We ran r²SCAN on P₃Se₂S₂ (space group C2/m, no. 12) and found that its mean distance from the P site to its 6 nearest neighbours is 2.662 Å.